## dissociation of adsorbed SiFI₂ into SiFI* and I* on Si-terminated Mo₃Si(110)
harmonic transition-state theory on rev-vdW-DF2 results
remark: this method missed its lab check on barriers
log10 of the forward rate coefficient in s⁻¹ at 200 °C: 10.4
log10 of the forward rate coefficient in s⁻¹ at 300 °C: 10.8
log10 of the forward rate coefficient in s⁻¹ at 400 °C: 11.1
log10 of the site-normalized backward rate constant in s⁻¹ at unit coverages, 300 °C: 11.8

## gas-phase ion-pair formation e⁻ + HfCl3(NHMe) → HfCl3⁻ + NHMe⁺ (rearranged) + e⁻
B2GP-PLYP-D3(BJ)//ωB97X-D3(BJ) results
remark: not checked against measurements
thermochemical threshold Eth(0 K): 9.11 eV

## amorphous SiO₂ with a surface OH concentration of 4.1 × 10¹⁴ cm⁻², etch step (*O)SiF3 + HBr(g) → *OH + SiBrF3(g) (HBr breaking the last Si-O back bond; once the site has reacted with 2 HF), at the Si atom initially coordinated to three F at 1.56, 1.57 and 1.57 Å and one O at 1.60 Å, breaking the 1.60 Å bond, 1.45 nm² supercell
r2SCAN+rVV10 results
remark: one patch of a glass that a learned potential made; one site of one small amorphous model; the surface is metastable, as it has a lower form
ZPE correction to Ea (adsorbed state → TS): 0.04 eV
ZPE correction to the transition-state energy relative to the separated reactants: 0.08 eV
ΔZPE for reactant adsorption: 0.04 eV
vibrational zero-point energy of the separated products relative to that of the separated reactants: 0.11 eV

## fluorinated β-Ga2O3(010), with 11.6 F per nm², reaction Ga* + F* + SiI4(g) → GaI* + SiFI3(g) at a top Ga atom (originally bonded to 3 F and 2 O), 1.37 nm² cell
HSE06-D3(BJ)//r2SCAN+rVV10 results
remark: not checked against measurements; the surface is metastable, as it has a lower form
ΔE_uptake of the ligand: -1.38 eV

## reaction Ru(PhEt)(chd)* → Ru(PhEt)* + chd* on Ru(10-15), PhEt: ethylbenzene, chd: 1,3-cyclohexadiene
optB88-vdW//rev-vdW-DF2 results
remark: this method puts whole depositions too far uphill; a bond is so stretched that an adsorbate may be little more than its pieces
surface reaction energy ΔE, each adsorbate in its own cell: -0.84 eV

## gas-phase dissociative ionization e⁻ + Sn(SiMe3)Cl3 → SnCl3⁺ + SiMe3 + 2 e⁻
ωB97M-V//ωB97X-D3(BJ) results
remark: not checked against measurements
thermochemical threshold Eth(0 K): 11.86 eV

## a-InGaZnO (In:Ga:Zn = 2:1:2), O atom (neighbours Ga at 1.85 Å (which has 4 O), Ga at 1.87 Å (4 O), Zn at 2.09 Å (3 O); 3.16 Å from the defect) at an O vacancy (charge 0; the missing O was bonded to 1 In, 1 Ga and 2 Zn; nearest metals Zn at 1.6 Å, Ga at 1.8 Å, Zn at 1.8 Å, In at 2.9 Å and Zn at 3.4 Å), spectrum broadened by 1 eV, photon energies calibrated using the experimental ZnO peak
r2SCAN with half a core hole results
remark: not checked against measurements; a learned potential made the glass
peak absorption cross section at the oxygen K edge (1st peak out of 4): 0.87 Mb
oxygen K-edge photoabsorption cross section at peak 2 of 4: 1.17 Mb
O K-edge absorption cross section at the 3rd of 4 peaks: 1.36 Mb
O K-edge XAS intensity at the top of peak 4 of 4 (as a cross section): 0.48 Mb

## half-Heusler HfRuSb
r2SCAN + Boltzmann transport with electron-phonon scattering results
remark: this method missed its lab check on Hall coefficients for a constant mean free path
initial slope dρ_H/dB of the ordinary Hall resistivity at 295 K (negative if electron-like): 2.50 ×10⁻¹⁰ m³/C
phonon-limited μH(295 K): 4.5 cm²/(V s)

## (2×1)-reconstructed Si(100) with OH/H-capped dimers (one of each per dimer, every OH on the same side of the row) after OH→Cl exchange of 2.5 per nm², reaction OH(surface) + HCl(g) → Cl(surface) + H2O(g), surface area of 1.18 nm² per cell
rev-vdW-DF2//r2SCAN+rVV10 results
remark: r2SCAN+rVV10 missed its lab check on metals
cumulative average reaction energy up to this coverage, starting from zero: -0.21 eV
ΔEr averaged over the coverage interval starting at 1.7 nm⁻² and ending at this coverage: -0.18 eV

## SiH2(NMe2)2 adsorbed on hydroxylated monoclinic ZrO2(-111), with 4.5 bridging OH per nm², molecularly adsorbed at 0.75 per nm²
RPBE-D3//r2SCAN+rVV10 results
remark: not checked against measurements; a bond of the surface opens
adsorption energy, defined as E(adsorbate/surface) − E(surface) − E(free adsorbate): -1.47 eV

## acetic acid-induced W–O scission in WO₂(OH)-OWO₂OH (a cluster mimicking WO₃) in aqueous medium, 3 additional explicit waters, etchant concentration 1 mol/L, via initial coordination of the entering group to the metal
ωB97M-V/C-PCM//B3LYP-D4 results
remark: this method missed its lab check; rough, as its top isn't a saddle; the metal has fewer neighbors than in many solids, so may react far more easily than its film; the metal may hold too few waters; ωB97M-V's barriers on metals are below measured ones; forms with a further bridge, which can be much lower, were left out
Gibbs free energy barrier at 25 °C (largest rise from the reactants or any preceding minimum): 64.7 kJ/mol
decadic logarithm of the Eyring–Polanyi rate per bond in s⁻¹ at 25 °C with etchant at 1 mol dm⁻³: 1.5

## β-Si₃N₄ [P6₃/m, No. 176], C incorporated on the Si sublattice, 1E20 defects/cm3 of charge -2, C relaxes away from the ideal site, no phonon scattering by carriers, direction-averaged
HSE06 (partly with r2SCAN force constants) + T-matrix and Boltzmann transport results
remark: the same calculation in r2SCAN missed its lab check on dopants that give free carriers; the defect's scattering is probably a little low; this method makes the pure crystal's conductivity far too high
phononic thermal conductivity kph at 200 K: 171 W/mK
phononic thermal conductivity kph at 400 K: 85.3 W/mK
phononic thermal conductivity kph at 600 K: 58.4 W/mK

## InGaZnO₄ (amorphous, quench rate = 3 K/ps), Ga atom (with a share of the trapped electrons; neighbours O at 1.88, 1.94 and 1.97 Å; nearest metal Zn at 2.44 Å; 1.76 Å from the defect) at an O vacancy (charge 0; the missing O was bonded to 1 In, 1 Ga and 2 Zn; nearest metals Zn at 1.7 Å, Ga at 1.8 Å, Zn at 2.3 Å, In at 2.4 Å and Zn at 2.9 Å)
r2SCAN ΔSCF results
remark: not checked against measurements; a learned potential made the glass
core-electron binding energy shift ΔCEBE of Ga 2p from the Ga mean in the defect-free film: -0.19 eV

## gaseous W(PH3), name: (phosphine)tungsten
PBE0-D3(BJ)//ωB97X-D3(BJ) results
remark: not checked against measurements; includes a large, rough spin-orbit shift; a ground state's spin is unsure; the neutral has a lower form
IE_v: 5.91 eV
IE_ad: 5.91 eV

## bare Co(0001) surface, O atom (bonded to 3 Co of the surface) of the adsorbed product of the step MoO2Cl2 → MoOCl2* + O*, surface coverage 1.19 nm⁻²
RPBE ΔSCF on r2SCAN+rVV10 geometries results
remark: its lab check passed, but had no case like this; the product may have lower forms
O 1s binding energy (referenced to the Fermi level, calibrated to one measured line): 529.48 eV

## the coincidence interface of Mo(110) with N-terminated wurtzite AlN(000-1), matched at 6:5 surface cells, rotated by 19.5°, AlN strained by 1.4% and -0.6%
r²SCAN results
remark: an idealized interface
lowest formation energy of an interfacial Mo vacancy (against bulk Mo): 0.63 eV
lowest formation energy of an interfacial Mo interstitial (against bulk Mo): 4.67 eV

## acac adsorbed on Ru/Si-terminated CsCl-type RuSi(110), acac: acetylacetonate
r2SCAN+rVV10//rev-vdW-DF2 results
remark: the same calculation in rev-vdW-DF2 missed its lab check
formation energy (gas-phase references: CH₄, H₂O, H₂): 5.16 eV

## substitutional Zn at a site 2.2 Å below the Ir(111) surface
BEEF-vdW on rescaled rev-vdW-DF2 geometries results
remark: the same calculation in rev-vdW-DF2 missed its lab check on pure metals
Zn-for-Ir substitution energy vs. solid zinc and iridium: -0.26 eV
segregation energy relative to the equivalent site 4.4 Å below the surface (negative if this site is favored): -0.40 eV

## orthorhombic Ga [Cmcm, No. 63], r2SCAN-optimized geometry with lattice parameters a < c < b
LAK results
remark: the lattice has imaginary phonons at 295 K in one or more functionals
specific Sharvin conductance, (111) plane: 1.05 ×10¹⁵ S/m²

## Rh(111) surface under thermal ALD of Rh with Rh(CH₂CHCH₂)(CO)₂, O₂ and NH₃ supplied in turn, doses: 10 Pa for 2 s then 100 Pa for 10 s then 100 Pa for 10 s, with 5 s purges
a mean-field microkinetic model on RPBE//rev-vdW-DF2 (worse than guessing on published processes) results
remark: this model missed its lab check; depends on steps whose barriers are unknown; the model has no sink for the precursor's carbon, so any that stays limits growth; self-limited growth, with solid C favoured
net Rh loading per cycle at T = 200 °C: 3.3 atoms/nm²

## the second intermediate in the aqueous cleavage of the Si-Sn bond of SiF3-SnH3 (a cluster model of SiGeSn) by HF, 3 further explicit waters, etchant at 1 mol/L, associative path; at this point: with the bond broken and a new group on the center
ωB97M-V/SMD//B3LYP-D4 results
partial charge on the central Si from IAO population analysis: 2.17 e
intrinsic atomic orbital (IAO) charge of the departing tin: -0.09 e

## hydroxylated m-HfO₂(1̄11) with 2.3 terminal and 2.3 bridging OH groups per nm², reaction O-H* + O-ZnEt* → (O)2Zn* + C2H6 (later ligand exchange; following O-H* + ZnEt2 → O-ZnEt* + C2H6; the grafted Zn is bonded to one O and one OH of the surface), A = 1.31 nm² per surface cell
transition-state theory on ωB97M-V//r2SCAN+rVV10 results
remark: r2SCAN+rVV10 missed its lab check on barriers
log10(k/s⁻¹) at 100 °C: -12.4
log10(k/s⁻¹) at 200 °C: -7.2
log10(k/s⁻¹) at 300 °C: -3.7
log10(k/s⁻¹) at 400 °C: -1.3

## CH₄ adspecies on the Si-terminated (011) surface of IrSi (cell axes b < a < c)
rev-vdW-DF2 results
C-H bond length of the adsorbed species: 1.10 angstrom

## BuPO3H2 adsorbed on Si0.5Ge0.5(100)-(2×1), with one H on each dimer atom, coverage 0.41 per nm², intact
rev-vdW-DF2//r2SCAN+rVV10 results
remark: not checked against measurements; one random arrangement of the alloy; at best metastable, as a reacted form is lower in r2SCAN+rVV10
adsorption energy, defined as E(adsorbate/surface) − E(surface) − E(free adsorbate): -0.65 eV